Computed values

[GGA-PBEsol] hexagonal Li3Bi (P63/mmc), Se replacing Bi, on 1 of 6 sublattice sites: lattice parameter a = 4.718 Å, lattice constant c = 8.407 Å, mean dopant–neighbour distance over the 11 closest atoms = 2.944 Å, volume change per atom = -2.624 %